First-principles data

When CaHf2Zr3N6 [C2/m] is calculated with r2SCAN meta-GGA, the Ca 3d PDOS at EF (states/eV/Ca atom) is 0.10, the Hf 5d PDOS at EF (states/eV/Hf atom) is 0.26, the Zr 4d PDOS at EF (states/eV/Zr atom) is 0.45 and the N 2p PDOS at EF (states/eV/N atom) is 0.079.

We ran r2SCAN meta-GGA on PdAu6 [P4/mmm] and found that its Pd 4d PDOS at EF (states/eV/Pd atom) is 0.29 and its Au 5d PDOS at EF (states/eV/Au atom) is 0.081.

We ran r2SCAN meta-GGA on SrRhSn intermetallic [No. 12] and found that its Sr 4d PDOS at EF (states/eV/Sr atom) is 0.21, its Rh 4d PDOS at EF (states/eV/Rh atom) is 0.49, its Sn 5s PDOS at EF (states/eV/Sn atom) is 0.021 and its Sn 5p PDOS at EF (states/eV/Sn atom) is 0.42.

We ran r2SCAN meta-GGA on WRuRhIr intermetallic [No. 47] and found that its W 5d PDOS at EF (states/eV/W atom) is 0.29, its Ru 4d PDOS at EF (states/eV/Ru atom) is 0.51, its Rh 4d PDOS at EF (states/eV/Rh atom) is 0.30 and its Ir 5d PDOS at EF (states/eV/Ir atom) is 0.36.

We ran r2SCAN meta-GGA on Y2Co2Si2C [No. 12] and found that its Y 4d PDOS at EF (states/eV/Y atom) is 0.58, its Co 3d PDOS at EF (states/eV/Co atom) is 0.72, its Si 3p PDOS at EF (states/eV/Si atom) is 0.24 and its C 2p PDOS at EF (states/eV/C atom) is 0.24.

We ran r2SCAN meta-GGA on SrMg9Au2 [I41/amd] and found that its Sr 4d PDOS at EF (states/eV/Sr atom) is 1.20 and its Au 5d PDOS at EF (states/eV/Au atom) is 0.042.

We ran r2SCAN meta-GGA on V2Ni3Pt [Pmm2] and found that its V 3d PDOS at EF (states/eV/V atom) is 1.02, its Ni 3d PDOS at EF (states/eV/Ni atom) is 0.58 and its Pt 5d PDOS at EF (states/eV/Pt atom) is 0.26.

We ran r2SCAN meta-GGA on ZnGa3Al2 [P-1] and found that its Zn 3d PDOS at EF (states/eV/Zn atom) is 0.013, its Ga 4s PDOS at EF (states/eV/Ga atom) is 0.095, its Ga 4p PDOS at EF (states/eV/Ga atom) is 0.29 and its Al 3p PDOS at EF (states/eV/Al atom) is 0.22.